Calculated properties

Si-doped monoclinic Hf₀.₇₅Zr₀.₂₅O₂ (P21/c) with 6.25% of cation sites substituted, no applied stress, one SQS realization with cell contents Hf₂₃Zr₇Si₂O₆₄ by r2SCAN+rVV10 => mean Bader net atomic charge on silicon 3.29 e, mean Bader net atomic charge on hafnium 2.72 e, mean Bader net atomic charge on zirconium 2.69 e, mean Bader net atomic charge on oxygen -1.38 e